## VTaO5 (C2/c)
hybrid DFT (HSE06) results
calculated lowest direct band-gap energy E_dir: 4.021 eV

## CoNiZnSn (F-43m, #216)
hybrid DFT (HSE06) results
DOS near EF (about ±0.2 eV): 0.222 states/eV per atom
near-EF spin polarization: -3.74 %
largest single-site spin moment (m_max): 1.776 μ_B